{"compound": "amorphous Ga-Zn oxide (Ga:Zn = 1:1)", "system": "O atom (bonded to 1 Ga and 2 Zn; 3.81 Å from the defect) at interstitial H (charge -1; as a hydroxyl; nearest metals Zn at 2.4 Å, Ga at 2.4 Å, Zn at 2.4 Å, Zn at 2.6 Å and Ga at 3.2 Å)", "method": "LAK on r2SCAN geometries", "remark": "such values missed their lab check; a learned potential made the glass; metals trap two of the electrons; includes a lasting rearrangement of the glass; the sign means little, as η is near 1", "quadrupole coupling C_Q of ¹⁷O [MHz]": 4.92}
{"compound": "ZrCl4 adsorbed at the a-Si3N4 surface with 4.3 nm⁻² F and 4.3 nm⁻² NH", "system": "molecular adsorption, coverage 0.86 nm⁻²", "method": "RPBE-D3//r2SCAN+rVV10", "remark": "not checked against measurements; one small patch, and a learned potential made the glass; the surface is metastable, as it has a lower form", "adsorption energy (negative if bound) [eV]": -0.87}
{"compound": "near-interface V_Si at the polar faces of 4H-SiC under nitrided SiO2", "system": "3.8 Å into the 4H-SiC from interface 2, the C face, (000-1), of 4H-SiC against nitrided SiO2, at a site bonded to 4 C", "method": "HSE06", "remark": "one site in one model; this method missed its lab check", "isotropic C-13 hyperfine coupling of the atom with the most spin (charge state -2) [MHz]": 65.0}
{"compound": "zinc-blende GaP", "space_group": "F-43m", "system": "Sb on Ga's site, net spin 1 μB at charge +1 and 0 μB at charge 0", "method": "HISS", "remark": "such values missed their lab check", "emission width at 0 K (electron capture at charge +1) [eV]": 0.12, "emission width at 0 K (hole capture at charge 0) [eV]": 0.17}
{"compound": "Ge", "system": "interstitial manganese atom, at the measured lattice, charge +1, spin 2, about C3v symmetry, nucleus: Ge with 4 Ge at 2.43 to 2.44 Å, 5.02 Å from the atom with the most spin, mean of 3 alike", "method": "r2SCAN on HSE06 geometries", "remark": "the isotropic part lacks core polarization", "isotropic ⁷³Ge hyperfine coupling a [MHz]": -2.26, "axial ⁷³Ge hyperfine coupling b (A∥ = a + 2b) [MHz]": -0.32}
{"compound": "bilayer WSSe with the S–S interface (Se–W–S/S–W–Se) and AbA BcB stacking", "system": "in-plane lattice strained -4% along both axes, site letters run upward, cations lowercase and anions uppercase", "method": "HSE06-D3(BJ) on r2SCAN+rVV10 geometries", "remark": "not checked against measurements", "electrostatic potential step (vacuum above minus below) [mV]": -46.8}
{"compound": "rhombohedral LaAlO3", "space_group": "R-3c", "system": "Co migration by the interstitial mechanism, path: the lowest for long-range travel, charge 0", "method": "PBEsol", "remark": "rough, as the host's stress is far from linear; a rival form or path lies close; the supercell may bias an open shell's anisotropy; depends on the cell's size; not checked against measurements", "lowest principal value of the saddle's elastic dipole less the ground state's orientation average (positive if it expands the crystal) [eV]": 0.5, "middle principal value of the saddle's elastic dipole less the ground state's orientation average (positive if it expands the crystal) [eV]": 6.3, "highest principal value of the saddle's elastic dipole less the ground state's orientation average (positive if it expands the crystal) [eV]": 12.1}
{"compound": "gaseous CoOCl2", "system": "name: dichlorooxocobalt", "method": "binary-encounter-Bethe (BEB) theory on G0W0 levels//ωB97X-D3(BJ)", "remark": "not checked against measurements", "total electron-impact ionization cross section at 12 eV [Å²]": 0.0239, "total electron-impact ionization cross section at 15 eV [Å²]": 1.11, "total electron-impact ionization cross section at 20 eV [Å²]": 3.41, "total electron-impact ionization cross section at 30 eV [Å²]": 6.64, "total electron-impact ionization cross section at 50 eV [Å²]": 9.68, "total electron-impact ionization cross section at 70 eV [Å²]": 10.6}